DFT results

Within r2SCAN+rVV10, AgAuSbTe₃ in P2₁/m, #11 is found to have an Ag 4d projected DOS at the Fermi level (states/eV per Ag atom) of 0.17, an Au 5d projected DOS at the Fermi level (states/eV per Au atom) of 0.11, a Sb 5s projected DOS at the Fermi level (states/eV per Sb atom) of 0.081, a Sb 5p projected DOS at the Fermi level (states/eV per Sb atom) of 0.17, a Te 5s projected DOS at the Fermi level (states/eV per Te atom) of 0.011 and a Te 5p projected DOS at the Fermi level (states/eV per Te atom) of 0.54.
Within DFT-r2SCAN, K3Cd16 in P4/nnc is found to have a Cd 4d projected DOS at the Fermi level (states/eV per Cd atom) of 0.004.
Within r2SCAN+rVV10, Pt2SnTe3 in P-3m1 is found to have a Pt 5d projected DOS at the Fermi level (states/eV per Pt atom) of 0.24, a Sn 5s projected DOS at the Fermi level (states/eV per Sn atom) of 0.034, a Sn 5p projected DOS at the Fermi level (states/eV per Sn atom) of 0.79, a Te 5s projected DOS at the Fermi level (states/eV per Te atom) of 0.032 and a Te 5p projected DOS at the Fermi level (states/eV per Te atom) of 0.29.
Within DFT-r2SCAN, HfTiRuRh in F4̄3m, #216 is found to have a Hf 5d projected DOS at the Fermi level (states/eV per Hf atom) of 0.50, a Ti 3d projected DOS at the Fermi level (states/eV per Ti atom) of 1.17, a Ru 4d projected DOS at the Fermi level (states/eV per Ru atom) of 0.50 and a Rh 4d projected DOS at the Fermi level (states/eV per Rh atom) of 0.93.
Na₂Pu₂TiSe₆ in C2/m, #12 was studied in r2SCAN+rVV10, where its Pu 6d projected DOS at the Fermi level (states/eV per Pu atom) equals 0.011, its Pu 5f projected DOS at the Fermi level (states/eV per Pu atom) equals 0.061, its Ti 3d projected DOS at the Fermi level (states/eV per Ti atom) equals 0.19 and its Se 4p projected DOS at the Fermi level (states/eV per Se atom) equals 0.010.
Zr3NiC in Cmcm was studied in DFT-r2SCAN, where its Zr 4d projected DOS at the Fermi level (states/eV per Zr atom) equals 0.67, its Ni 3d projected DOS at the Fermi level (states/eV per Ni atom) equals 0.46 and its C 2p projected DOS at the Fermi level (states/eV per C atom) equals 0.10.
Within DFT-r2SCAN, AgRuO3 in Pmmm is found to have an Ag 4d projected DOS at the Fermi level (states/eV per Ag atom) of 0.31, a Ru 4d projected DOS at the Fermi level (states/eV per Ru atom) of 1.02 and an O 2p projected DOS at the Fermi level (states/eV per O atom) of 0.30.
Within DFT-r2SCAN, ZrTi₂In₄ in I4/mmm, #139 is found to have a Zr 4d projected DOS at the Fermi level (states/eV per Zr atom) of 1.46, a Ti 3d projected DOS at the Fermi level (states/eV per Ti atom) of 1.18, an In 5s projected DOS at the Fermi level (states/eV per In atom) of 0.013 and an In 5p projected DOS at the Fermi level (states/eV per In atom) of 0.17.
In₃GaSn₃ in P1̄, #2 was studied in DFT-r2SCAN, where its In 5s projected DOS at the Fermi level (states/eV per In atom) equals 0.094, its In 5p projected DOS at the Fermi level (states/eV per In atom) equals 0.35, its Ga 4s projected DOS at the Fermi level (states/eV per Ga atom) equals 0.086, its Ga 4p projected DOS at the Fermi level (states/eV per Ga atom) equals 0.36, its Sn 5s projected DOS at the Fermi level (states/eV per Sn atom) equals 0.060 and its Sn 5p projected DOS at the Fermi level (states/eV per Sn atom) equals 0.42.
Within DFT-r2SCAN, Mn₃ZnGa₂ in P4/mmm, #123 is found to have a Mn 3d projected DOS at the Fermi level (states/eV per Mn atom) of 0.59, a Zn 3d projected DOS at the Fermi level (states/eV per Zn atom) of 0.012, a Ga 4s projected DOS at the Fermi level (states/eV per Ga atom) of 0.014 and a Ga 4p projected DOS at the Fermi level (states/eV per Ga atom) of 0.22.
Nd2Bi in I4/mmm was studied in r2SCAN+rVV10, where its Nd 5d projected DOS at the Fermi level (states/eV per Nd atom) equals 1.09, its Bi 6s projected DOS at the Fermi level (states/eV per Bi atom) equals 0.007 and its Bi 6p projected DOS at the Fermi level (states/eV per Bi atom) equals 0.079.
Ti₃Zn₄ in P6₃/m, #176 was studied in DFT-r2SCAN, where its Ti 3d projected DOS at the Fermi level (states/eV per Ti atom) equals 0.92 and its Zn 3d projected DOS at the Fermi level (states/eV per Zn atom) equals 0.014.
Within DFT-r2SCAN, RhIr₂ in P4/mmm, #123 is found to have a Rh 4d projected DOS at the Fermi level (states/eV per Rh atom) of 1.00 and an Ir 5d projected DOS at the Fermi level (states/eV per Ir atom) of 0.90.
Ta₃MoMn₂ in P4/mmm, #123 was studied in DFT-r2SCAN, where its Ta 5d projected DOS at the Fermi level (states/eV per Ta atom) equals 0.24, its Mo 4d projected DOS at the Fermi level (states/eV per Mo atom) equals 1.05 and its Mn 3d projected DOS at the Fermi level (states/eV per Mn atom) equals 0.62.
Mg₆Au₅In in Immm, #71 was studied in DFT-r2SCAN, where its Au 5d projected DOS at the Fermi level (states/eV per Au atom) equals 0.051, its In 5s projected DOS at the Fermi level (states/eV per In atom) equals 0.083 and its In 5p projected DOS at the Fermi level (states/eV per In atom) equals 0.60.
Within r2SCAN+rVV10, Y₆CTe₃Se₂ in C2/m, #12 is found to have an Y 4d projected DOS at the Fermi level (states/eV per Y atom) of 0.69, a C 2p projected DOS at the Fermi level (states/eV per C atom) of 0.064, a Te 5s projected DOS at the Fermi level (states/eV per Te atom) of 0.007, a Te 5p projected DOS at the Fermi level (states/eV per Te atom) of 0.079 and a Se 4p projected DOS at the Fermi level (states/eV per Se atom) of 0.050.